Computed values

bcc Mo(100) with 8.2 F atoms per nm², deposited at random and annealed, mean of 2 samples, 159 Å² surface cell | r2SCAN meta-GGA (remark: the bare face reconstructs in this cell) | mean Mo–F bond distance across the interface between added atoms and substrate 2.10 angstrom